Calculated properties

Interstitial W in monoclinic HfO2 (P21/c) (charge -3, spin 1/2, about C1 symmetry, nucleus: Hf with 7 O at 2.06 to 2.35 Å and 1 W at 2.73 Å, 2.73 Å from the atom with the most spin) was studied in DFT-HSE06 (remark: this charge is never the stable one), where its local spin population from Voronoi analysis equals 0.034 electrons, its net s-electron spin within the atom's projector augmented-wave sphere equals 0.001 electrons, its site-projected net spin of p character (PAW sphere) equals 0.001 electrons and its d-projected spin magnetization within the atom's PAW sphere equals 0.019 electrons. Within DFT-HSE06, substitutional Cu (Cu_Si) in diamond cubic elemental silicon (charge -2, spin 1/2, about Cs symmetry, nucleus: Si with 4 Si at 2.34 to 2.36 Å, 5.81 Å from the atom with the most spin) is found to have a local spin population from Voronoi analysis of 0.015 electrons, a net s-electron spin within the atom's projector augmented-wave sphere of 0.002 electrons and a site-projected net spin of p character (PAW sphere) of 0.007 electrons. A substitutional Ga impurity at the Hf site (Ga_Hf) in hafnium zirconate (Pc, no. 7) (polar orthorhombic phase, Hf and Zr in alternate (001) planes, charge +1, spin 1, about C1 symmetry, nucleus: Hf with 7 O at 2.02 to 2.23 Å, 3.76 Å from the atom with the most spin) was studied in PBEsol on HSE06 geometries (remark: a lower, rearranged state exists), where its local spin population from Voronoi analysis equals -0.011 electrons. Within r2SCAN on HSE06 geometries, a substitutional Mg impurity at the Si site next to a substitutional O impurity at the N site (Mg_Si–O_N) in β-trisilicon tetranitride (P6_3/m, no. 176) (charge +1, spin 1, on the N site with 3 Si at a mean 1.74 Å, about C1 symmetry, nucleus: Si with 4 N at 1.71 to 1.74 Å, 4.12 Å from the atom with the most spin) is found to have a local spin population from Voronoi analysis of -0.004 electrons.